Calculated properties

Calculations on Ga3AlP4 in Amm2 with PW91 yield an electron effective mass of 0.23 m₀. Calculations on TiCoNiAl in Pmmm with LAK yield a density of states within about 0.2 eV of the Fermi energy of 0.795 states/eV per atom and an average band velocity magnitude at E_F of 3.108 10⁵ m/s. With PBE+D3(BJ), we obtain for AuGaSSe in P-6m2, no. 187 a density of states within about 0.2 eV of the Fermi energy of 0.356 states/eV per atom. With spline MEAM (force field), we obtain for bcc Ta (-1% biaxial strain in the (001) plane) a strain energy of 2.747 meV per atom and an average in-plane stress (tensile positive) of -2.437 GPa.